First-principles data

* Fe$_{3}$AuNi$_{8}$ (space group Pmmm, #47): DFT-PBEsol formation energy per atom -0.03 eV per atom